First-principles data

We ran PBEsol on rescaled r2SCAN geometries on cleavage along a (111) plane doped with Ti at Co sites in CoSi₂ in Fm-3m (fluorite-type structure, 2.05 Ti per nm² or 1 per 4 primitive cells of the plane, neutral cell, cut between atomic planes 1.53 Å apart, with Si outermost on both sides) (remark: not checked against measurements) and found that its segregation energy per Ti atom from the bulk to the relaxed fracture surface (negative for an embrittler) is -1.06 eV, its relaxed (W_sep − W_sep,pure)/W_sep,pure is -10.2 % and its Griffith work of fracture after relaxation (both fracture surfaces together) is 3.07 J m-2.